Ba₂Zn₂SiSn(112̄0) surface (space group P6̄m2), 4.5 Å thick film by HISS (remark: doubtful: it includes the strain energy of another functional's geometry) -> surface formation energy 0.65 J/m²
CaLaCuTe₃(010) surface (space group P2₁/m), 6.4 Å thick film by LDA (remark: doubtful: it includes the strain energy of another functional's geometry) -> surface formation energy 0.76 J/m²
Pd₂AuBi₄(101̄1) surface (space group R3̄m), 11.8 Å thick film by r2SCAN -> surface formation energy 0.48 J/m²
PdAg2GaF6 (space group P-1), (110) surface, 6.5 Å film by r2SCAN -> surface formation energy 0.52 J/m²
Fe₃AlGe(101̄1) surface (space group R3̄m), 8.4 Å thick film by r2SCAN (remark: doubtful) -> surface formation energy 1.78 J/m²
TiCo₂NiSi₂(100) surface (space group Pmn2₁), 3.6 Å thick film by r2SCAN -> surface formation energy 2.16 J/m²
TiRh₅Ga₄(110) surface (space group P4/mmm), 8.3 Å thick film by HISS (remark: doubtful: it includes the strain energy of another functional's geometry) -> surface formation energy 1.79 J/m²
K₂AgVSe₄(100) surface (space group Fddd), 7.3 Å thick film by r2SCAN -> surface formation energy 0.74 J/m²